1. K2LiIrH6 (P-3m1): r²SCAN cohesive energy with SOC 2.90 eV per atom
2. PtRh (Pmmn, no. 59): r²SCAN cohesive energy with SOC 5.22 eV per atom
3. hafnium sulfate (Pnma, no. 62): r²SCAN cohesive energy with SOC 5.20 eV per atom
4. IrYC (P4_2/mmc, no. 131): r²SCAN cohesive energy with SOC 6.65 eV per atom
5. hafnium oxide (Pbcn, no. 60): r²SCAN cohesive energy with SOC 7.67 eV per atom [observed: HfO2 (monoclinic, P21/c): cohesive energy 7.81 eV per atom (atomization enthalpy at 298 K, thermochemical cycle)]
6. HfLa3K3S8 (R-3m, no. 166): r2SCAN+rVV10 cohesive energy with SOC 5.17 eV per atom
7. HfCrNaS4 (P2/m, no. 10): r²SCAN cohesive energy with SOC 4.70 eV per atom
8. HfCrCuS4 (Imma, no. 74): r²SCAN cohesive energy with SOC 4.84 eV per atom
9. ZnIrNbMg (F-43m, no. 216): r²SCAN cohesive energy with SOC 4.36 eV per atom
10. K2OsN3O5Cl3 (P2_1/m, no. 11): r²SCAN cohesive energy with SOC 3.94 eV per atom
11. rubidium hexafluorohafnate (P-3m1, no. 164): r²SCAN cohesive energy with SOC 5.12 eV per atom
12. PtK3HS2O6Cl2 (Cmc2_1, no. 36): r²SCAN cohesive energy with SOC 3.97 eV per atom
13. Zn6HfSc2 (P6/mmm, no. 191): r²SCAN cohesive energy with SOC 2.90 eV per atom
14. HfP2S8 (P-4n2, no. 118): r2SCAN+rVV10 cohesive energy with SOC 4.09 eV per atom
15. Ta3YO9 (P1, no. 1): r²SCAN cohesive energy with SOC 7.28 eV per atom
16. LaHfF7 (P21): r²SCAN cohesive energy with SOC 6.02 eV per atom